Computed values

At the PBEsol level, ordered AlAs0.5Sb0.5 (C222) shows a V/N of 26 A^3/atom.

According to PBEsol, As2Ga3Sb (P3m1) has a V/N of 25 A^3/atom.